[DFT (LDA)] SnGe4SeTe4 in Cm, No. 8, neutral Se antisite on the Ge site (site 3 of 4), 30-atom cell, μ_i = μ_i(pure element) (remark: doubtful: it includes the strain energy of another functional's geometry): E_form = 0.98 eV
[DFT-PBE] HfSn3O8 in Pmmm, No. 47, neutral vacant O site (site 4 of 4), 24-atom cell, μ_i = μ_i(pure element): E_form = 3.96 eV
[PET-OMat-S (machine-learned potential)] Ga5InN6 in P3m1, No. 156, neutral vacant N site (site 5 of 6), 48-atom cell, μ_i = μ_i(pure element): E_form = 2.67 eV
[DFT-PBE] TiNb2MoN4 in P-3m1, No. 164, neutral Nb antisite on the Mo site, 32-atom cell, μ_i = μ_i(pure element) (remark: doubtful: it includes the strain energy of another functional's geometry): E_form = -1.27 eV
[SevenNet-l3i5 (machine-learned potential)] AuGaGeTe4 in I-4, No. 82, neutral vacant Ge site, 35-atom cell, μ_i = μ_i(pure element): E_form = 1.27 eV
[DFT-PBEsol] GaAl5P6 in Pm, neutral P interstitial, 24-atom cell, from the pure elements: E_form = 3.34 eV
[PET-OMAD-S (machine-learned potential)] Ge2Sc2Te5 in P-3m1, No. 164, neutral vacant Te site (next to 3 Ge and 3 Sc), 36-atom cell, μ_i = μ_i(pure element) (remark: doubtful: it includes the strain energy of another functional's geometry): E_form = 2.30 eV
[DFT-PBE] C15b ZrCu5, neutral vacant Zr site, Zr-rich case, periodic cell with 24 atoms (remark: doubtful: it includes the strain energy of another functional's geometry): E_form = 3.07 eV
[MACE-MPA-0 (machine-learned potential)] 2H-molybdenum(IV) selenide, neutral H interstitial, Se-rich case, periodic cell with 24 atoms (remark: doubtful: it includes the strain energy of another functional's geometry): E_form = 0.84 eV
[SevenNet-0 (machine-learned potential)] Os3Sn15O14 in Cm, No. 8, neutral Cu interstitial, 32-atom cell, μ_i = μ_i(pure element): E_form = 1.06 eV
[PET-OMat-S (machine-learned potential)] Cd2HgSeTe2 in P3m1, No. 156, neutral Hg antisite on the Se site, 24-atom cell, μ_i = μ_i(pure element): E_form = 2.46 eV
[SevenNet-l3i5 (machine-learned potential)] ordered Al0.5Ga0.5N in P3m1, No. 156, neutral Al antisite on the Ga site (site 2 of 2), 32-atom cell, μ_i = μ_i(pure element): E_form = -1.91 eV